Simulation summary

PBEsol on r2SCAN+rVV10 geometries run on a free-standing (010) film of 6 cation layers cut from polar orthorhombic (Pca21) Hf0.5Zr0.5O2, polar axis c, Hf and Zr in alternate planes, with 2 H2O taken up on each face per 27 Å² cell (remark: not checked against measurements) finished: relative energy ΔE taking the bulk m-phase (P21/c) and isolated H2O at 0 K as zero = 15.1 meV per cation, E_rel of the parent crystal (reference: bulk monoclinic P21/c) = 55.2 meV per cation